First-principles data

| crystal | space group | theory | remark | ΔE_mix vs. Immm La₅Bi₄Sb and Immm Y₅Bi₄Sb [meV per atom] |
|---|---|---|---|---|
| La₃Y₂Bi₄Sb | Imm2 | vdW-DF-C09 | doubtful: it includes the strain energy of another functional's geometry | 19.61 |